Computed values

| formula | symmetry | case | functional | net magnetization [μB per atom] | observed |
|---|---|---|---|---|---|
| MnFeGe | #59 | +2.4% biaxial strain in the (001) plane | SCAN+rVV10 | 1.8 | - |
| Li2MnGeSe4 | #121 | - | r2SCAN meta-GGA | 0.6 | - |
| PbMn2F6 | #162 | on the lattice of PbCo2F6 | HSE06 hybrid DFT | 1.1 | - |
| Heusler MnCo2Si | Fm-3m | - | TPSS | 1.2 | saturation moment per atom 1.27 μB (full-Heusler, bulk) |
| CoFe7 | #225 | on the lattice of CoCu7 | rVV10 | 2.5 | - |
| MnCo2In | #225 | - | r2SCAN meta-GGA | 1.4 | - |
| FeCdGe2As4 | I-4 | - | HSE06 hybrid DFT | 0.5 | - |
| RuCoSi | P4/nmm | - | PBEsol+SOC | 0.2 | - |
| MnFe8Ni3 | #47 | at 10 GPa | OFR2 | 2.2 | - |
| FeNi3S4 | #215 | - | PBEsol+SOC | 0.1 | - |
| SrCoCuGe2 | #119 | - | r2SCAN meta-GGA | 0.3 | - |
| Hf2Ir5Mn | #38 | - | DFT (PBEsol) | 0.4 | - |
| Sc5MnPd4 | #123 | spins ferromagnetic | HSE06 hybrid DFT | 0.3 | - |
| Co3Cu3Sn2 | #47 | - | vdW-DF-cx | 0.2 | - |
| Ti2FeCo | #123 | on the lattice of Ti2FeIr | DFT-LDA | 0.1 | - |
| MnPt7Si2 | #139 | -3% uniaxial strain along [001], other dimensions held | r2SCAN meta-GGA | 0.5 | - |